the gas-phase ion-pair formation e⁻ + Si(NHtBu)2 → Si(NHtBu)⁻ + NHtBu⁺ (rearranged) + e⁻ by PBE0-D3(BJ)//ωB97X-D3(BJ) (remark: not checked against measurements; a ground state's spin is unsure) → thermochemical threshold energy at 0 K 8.61 eV
SiN on the (111) surface of iridium by r2SCAN+rVV10//rev-vdW-DF2 (remark: the same calculation in rev-vdW-DF2 missed its lab check) → formation energy (against NH3(g), SiH4(g) and H2(g)) -0.39 eV
Ta(HN(CH3)2)(NH2) adsorbed on N-terminated ε-TaN(10-11) by rev-vdW-DF2 → net Bader charge on the adsorbate 0.87 e, work function change on adsorption (one adsorbate per 1.12 nm²) -1.51 eV, highest harmonic wavenumber of the adsorbate 3422 cm-1
CaCu2Si2 (space group I4/mmm) by PBEsol + Boltzmann transport (remark: the same calculation in r2SCAN missed its lab check) → electron mean free path at 295 K, as ρλ over the phonon-limited resistivity (along a) 14.7 nm, electron mean free path at 295 K, as ρλ over the phonon-limited resistivity (along c) 14.5 nm, current-weighted electron mean free path at 295 K (along a) 15.4 nm, current-weighted electron mean free path at 295 K (along c) 15.0 nm
a 4-atom Fe cluster on monolayer WSe2, lowest form found, unreacted with the surface by r2SCAN+rVV10 (remark: this method missed its lab check; rests on an intact structure that is metastable against reacting with the surface) → energy to split into adsorbed clusters of 2 and 2 atoms 2.72 eV
elementary step CHNH2* → CHNH* + H* on the Al-terminated (110) surface of γ-TiAl by RPBE//rev-vdW-DF2 (remark: not checked against measurements) → reaction energy (each species adsorbed separately) -0.42 eV
AlCl3 adsorbed on an amorphous Si2N2O surface terminated with 1.7 NH2, 3.4 OH and 3.4 NH groups per nm², undissociated, 0.85 molecules/nm² by ωB97M-V//r2SCAN+rVV10 (remark: not checked against measurements; one small patch, and a learned potential made the glass; the surface is metastable, as it has a lower form; a bond of the surface opens) → adsorption energy (against half a free Al2Cl6 molecule) -1.65 eV
amorphous InGaZnO4 of low density (4.75 g/cm³), Zn atom (neighbours O at 1.96, 2.01, 2.02 and 2.03 Å; nearest metal Zn at 2.80 Å; 5.07 Å from the defect) at an O vacancy holding one H (charge 0; as H on metal; the missing O was bonded to 1 In, 1 Ga and 1 Zn; nearest metals In at 1.8 Å, Zn at 2.0 Å, Ga at 2.3 Å, In at 3.7 Å and Zn at 4.1 Å) by r2SCAN (remark: a learned potential made the glass; this form is never the stable one in HSE06) → net s spin on the atom (in its PAW sphere) 0.002 electrons, net p spin on the atom (in its PAW sphere) 0.002 electrons, net d spin on the atom (in its PAW sphere) 0.002 electrons
loss of one Cl atom from adsorbed SiHCl to the surface, forming SiH* and Cl*, on Si-terminated TaSi2(10-12) by harmonic transition-state theory on RPBE//rev-vdW-DF2 → log10 of the forward rate constant in s⁻¹ (200 °C) 5.0, log10 of the forward rate constant in s⁻¹ (300 °C) 6.4, log10 of the forward rate constant in s⁻¹ (400 °C) 7.4, log10 of the backward rate constant in s⁻¹ (300 °C, per site at unit coverages) 4.3
gaseous GaH2F⁺, doublet, rearranged, cation of: fluorodihydridogallium by ωB97X-D3(BJ) → harmonic wavenumber (mode 1 of 6 in ascending order) 196 cm-1, harmonic wavenumber (mode 2 of 6 in ascending order) 232 cm-1, harmonic wavenumber (mode 3 of 6 in ascending order) 333 cm-1, harmonic wavenumber (mode 4 of 6 in ascending order) 382 cm-1, harmonic wavenumber (mode 5 of 6 in ascending order) 1644 cm-1, harmonic wavenumber (mode 6 of 6 in ascending order) 3928 cm-1
hydrogen interstitial (H_i) in amorphous In-Ga oxide with In:Ga = 1:5, model 2 (180 atoms/cell), Fermi level at E_C, reservoir ½H2 by DD-PBE0 (remark: a learned potential made the glass; the activation energy is too high, to judge by measurements) → lowest formation energy plus long-range migration barrier (charge +1) 1.40 eV
polar orthorhombic (Pca21) Hf0.25Zr0.75O2 with Ce on 3.12% of the cation sites, zero pressure, single Zr24Hf7CeO64 SQS realization, lowest switching path found with all atoms free to move independently, 32 f.u. by HSE06 on r2SCAN+rVV10 geometries (remark: not checked against measurements; its saddle is one of uniform reversal) → switching barrier 42.4 meV per formula unit
Ru(cyclo[CCHCHCHCHCH])(chd)* → Ru(chd)* + cyclo[CCHCHCHCHCH]* on Ru(10-11), chd: 1,3-cyclohexadiene by RPBE//rev-vdW-DF2 (remark: this method puts whole depositions too far uphill) → reaction energy (each species adsorbed separately) -0.03 eV
β-Si3N4(0001) substrate with reactive-site densities of 6.0 NH2/nm² and 6.0 NH/nm², reaction N-SiH2Cl* + H → N-SiHCl* + H2 (hydrogen abstraction by a radical; following N-H* + SiH2Cl2 → N-SiH2Cl* + HCl; the grafted Si is bonded to one NH of the surface), A = 1.50 nm² per surface cell by r2SCAN+rVV10 → Bader charge of the reacting Si atom at the transition state 2.92 e
Mo(110) with 0.9 Cl per nm² on its terrace, etch step *MoCl3 + *Cl → MoCl4(g) (the Mo is an adatom, and takes Cl from the terrace), 1.12 nm² cell by r2SCAN+rVV10 (remark: not checked against measurements; the initial surface has a lower form) → reaction energy (to the adsorbed product in its lowest form found) 0.22 eV
Si-substituted R3m InGaZnO4 (In-site fraction 4%, dopant density 4.9×10²⁰ cm⁻³), crystalline, Ga and Zn in distinct layers, ordered neutral dopants, lattice constants fixed at pristine r2SCAN values, SOC neglected by LAK on r2SCAN geometries (remark: not checked against measurements) → band velocity relative to the undoped band's (corrected for the array's band folding, at the Fermi surface) 0.99, spectral weight kept by the unfolded band (at the Fermi surface) 98 %, share of the band on Si (at the Fermi surface) 0.5 %, share of the band on the replaced atom before doping (at the Fermi surface) 1.1 %
ZrC (space group Fm-3m), Ru migration by the interstitial mechanism by r2SCAN → Bader charge of Ru (at the transition state) 0.03 e, magnetic moment of Ru (at the transition state) 0.0 μB, relaxation volume (at the transition state) 23.0 Å³, shortest Ru-C distance (at the transition state) 1.94 Å, shortest Ru-Zr distance (at the transition state) 2.15 Å
indium gallium oxide (amorphous, 1 In per 1 Ga), O atom (bonded to 1 In and 2 Ga; to 2 In and 2 Ga without the defect; 3.41 Å from the defect) at interstitial H (charge -1; as a hydroxyl; nearest metals In at 2.6 Å, In at 2.7 Å, Ga at 2.8 Å, In at 2.8 Å and In at 3.0 Å) by HSE06 on r2SCAN geometries (remark: such values missed their lab check; a learned potential made the glass; the structure isn't a minimum in HSE06; metals trap two of the electrons, and in HSE06 such forms are almost never as stable as charge +1; includes a lasting rearrangement of the glass) → quadrupole coupling C_Q of ¹⁷O 4.04 MHz
amorphous Hf2Si2O5N2, reaction Hf-O + H2O → Hf-OH + H-O of one molecule with one Hf-O bond, at one 2.36 Å bond picked as typical, with the attacked Hf bonded to 6 O and 1 N, and the leaving O to 3 Hf at angles of 91° and 124° to the bond, in the product by r2SCAN+rVV10 (remark: a learned potential made the glass; other bonds change too) → Bader charge of the attacked Hf 2.59 e, Bader charge of the leaving O -1.27 e, Bader charge of the molecule's O -1.32 e, Bader charge of the transferred H 0.62 e
H/Ge(111) at a coverage of one H on every top-layer Ge atom, etch step (*Ge)3GeH + HBr(g) → (*Ge)3GeBr + H2(g) (HBr replacing H), simulation cell of 1.25 nm² by rev-vdW-DF2//r2SCAN+rVV10 (remark: not checked against measurements) → adsorption energy before reaction (negative if bound) -0.16 eV, reaction energy (from the separated reactants to the separated products) -0.98 eV, reaction energy (from the separated reactants to the adsorbed products, before desorption) -1.03 eV, desorption energy of the gaseous product 0.05 eV
amorphous Al2O3 with 7.2 OH per nm², reaction O-H* + SiH3Me → O-SiH2Me* + H2 (SiH3Me = methylsilane), 1.11 nm² cell by HSE06-D3(BJ)//r2SCAN+rVV10 (remark: r2SCAN+rVV10 missed its lab check on barriers; a higher saddle may lie on the way; includes a surface proton's move; one patch of a glass that a learned potential made; other bonds change too; the slab has a lower form) → activation barrier (from the adsorbed state) 0.79 eV
bare Si(100), with buckled dimers (p(2×2)), C atom (in CO; bonded to O, and to Si of the surface) of reacted Mo(CO)6 (split into C5MoO5 (on Si) and CO (on Si)), coverage 0.85 per nm² by r2SCAN on r2SCAN+rVV10 geometries (remark: other products may be lower; less sure, as electrons probably drifted into a level that the hole pulls down) → Bader charge of C (with the core hole, counting its charge) 0.03 e, adsorbate's gain of Bader electrons with the core hole (which overstates the charge transfer) 0.86
Al segregant at the N-terminated Cu(111)/TiN(111) coincidence interface, 0.66 nm² of interface per solute atom, surface cell ratio 4:3, relative rotation 30°, residual TiN strain -2.4% / -2.4% by PBEsol (remark: not checked against measurements; an idealized interface, with no sites tried inside the TiN) → segregation energy from a substitutional site in bulk Cu (negative if bound) (most stable site) -0.63 eV
gas-phase ion-pair formation e⁻ + SiMe(vinyl) → SiMe⁺ + C2H3⁻ + e⁻ by PBE0-D3(BJ)//ωB97X-D3(BJ) (remark: not checked against measurements) → thermochemical threshold energy at 0 K 10.11 eV